{"compound": "Ru2RhNiAl4", "space_group": "R-3m, rhombohedral", "system": "neutral Al-on-Ru antisite, 32 atoms per supercell, pure elements as reference", "method": "PET-OMat-S (machine-learned potential)", "formation energy [eV]": 1.63}
{"compound": "4H-Ag", "space_group": "P63/mmc", "system": "(0001) surface, 12.1 Å film", "experiment": "Ag (Fm-3m): work function 4.74 eV", "method": "GGA-PBEsol", "work function [eV]": 4.56}
{"compound": "HfZr2TiN4", "space_group": "P2/m, monoclinic", "system": "Pb substituting for Zr (site 2 of 2), 1 in every 8 substituted", "method": "GGA-PBE", "remark": "doubtful: it includes the strain energy of another functional's geometry", "substitution energy [eV]": 7.48}
{"compound": "KLuF4", "space_group": "R-3m, rhombohedral", "system": "neutral K-on-Lu antisite, 24-atom supercell", "method": "LDA", "net spin moment of the cell [μB]": 1.997, "largest spin moment on one atom [μB]": 0.222}